First-principles data

r²SCAN run on monoclinic Ga2O3, complex of the O vacancy and Sn substituting for Ga, charge +1, on the O site with 3 Ga at 1.84 to 1.94 Å and the Ga site with 4 O at 1.84 to 1.87 Å, atom: Ga with 5 O at 1.91 to 2.03 Å, 2.1 Å from the defect finished: Bader charge of Ga (ground state) = 1.90 e, change in the Bader charge of Ga (from the perfect crystal) = -0.10 e
r²SCAN run on wurtzite GaN, complex of a F interstitial defect and Sn substituting for Ga, charge state 0 finished: Bader charge of Ga (one atom 3.5 Å from the defect's centre) = 1.62 e, Bader charge of N (one atom 3.7 Å from the defect's centre) = -1.62 e, Bader charge of Ga (mean over 3 atoms 4.1 Å from the defect's centre) = 1.61 e, Bader charge of Ga (mean over 2 atoms 4.8 Å from the defect's centre) = 1.61 e